HSE06 gives the Li–As complex (Li(Ga)–As(N)) in gallium nitride (GaN) (charge -1, spin 1/2, about C3v symmetry, nucleus: Ga with 4 N at 1.90 to 1.97 Å and 1 Li at 2.64 Å, 4.64 Å from the atom with the most spin, mean of 3 alike) a nuclear quadrupole coupling constant (NQCC) of gallium-69 of -11.0 MHz, a nuclear quadrupole coupling asymmetry η of 0.35, an atomic spin population (Voronoi partitioning) of 0.005 electrons, a spin-up minus spin-down p occupation in the atom's PAW sphere of 0.003 electrons and a N_d↑ − N_d↓ in the atom's PAW sphere of 0.002 electrons. HSE06 gives Be on Ga's site in β-Ga2O3 (C2/m) (charge 0, spin 1/2, on the Ga site with 4 O at a mean 1.84 Å, about Cs symmetry, nucleus: Ga with 4 O at 1.83 to 1.87 Å, 3.36 Å from the atom with the most spin, mean of 2 alike) a nuclear quadrupole coupling constant (NQCC) of gallium-69 of 22.1 MHz, a nuclear quadrupole coupling asymmetry η of 0.23 and an atomic spin population (Voronoi partitioning) of 0.000 electrons.